Ge2VO6 [P4_2/mnm, tetragonal], temperature: 300; Boltzmann equation in r2SCAN+U; average phonon linewidth-to-frequency ratio at 300 K from the Boltzmann transport equation with r2SCAN+U 1.08 %; relative contribution of phonon coherences to the lattice thermal conductivity at 300 K (BTE, r2SCAN+U) 2.51 %
spinel MnFe2O4 [Fd-3m, cubic], temperature: 300, grain: 50; Boltzmann equation in r2SCAN+U; average phonon linewidth-to-frequency ratio at 300 K from the Boltzmann transport equation with r2SCAN+U 1.95 %; relative contribution of phonon coherences to the lattice thermal conductivity at 300 K (BTE, r2SCAN+U) 3.01 %
Pt2VO6 [C2/m], temperature: 300, grain: 50; Boltzmann equation in r2SCAN+U; average phonon linewidth-to-frequency ratio at 300 K from the Boltzmann transport equation with r2SCAN+U 0.58 %
ZnNi3O4 [Pm-3m], temperature: 300; Boltzmann equation in r2SCAN+U; average phonon linewidth-to-frequency ratio at 300 K from the Boltzmann transport equation with r2SCAN+U 2.03 %; relative contribution of phonon coherences to the lattice thermal conductivity at 300 K (BTE, r2SCAN+U) 1.56 %
tusionite (MnSn(BO3)2), temperature: 300; Boltzmann equation in r2SCAN+U; average phonon linewidth-to-frequency ratio at 300 K from the Boltzmann transport equation with r2SCAN+U 1.16 %; relative contribution of phonon coherences to the lattice thermal conductivity at 300 K (BTE, r2SCAN+U) 2.08 %
BiMn2O5 [Pbam], temperature: 300; Boltzmann equation in r2SCAN+U; average phonon linewidth-to-frequency ratio at 300 K from the Boltzmann transport equation with r2SCAN+U 1.45 %; relative contribution of phonon coherences to the lattice thermal conductivity at 300 K (BTE, r2SCAN+U) 8.81 %
CrPO4 [Cmmm, orthorhombic], temperature: 300, grain: 20; Boltzmann equation in r2SCAN+U; average phonon linewidth-to-frequency ratio at 300 K from the Boltzmann transport equation with r2SCAN+U 1.11 %; relative contribution of phonon coherences to the lattice thermal conductivity at 300 K (BTE, r2SCAN+U) 0.75 %
V3(BO3)2 [Pnnm], temperature: 300; Boltzmann equation in r2SCAN+U; average phonon linewidth-to-frequency ratio at 300 K from the Boltzmann transport equation with r2SCAN+U 0.77 %; relative contribution of phonon coherences to the lattice thermal conductivity at 300 K (BTE, r2SCAN+U) 1.54 %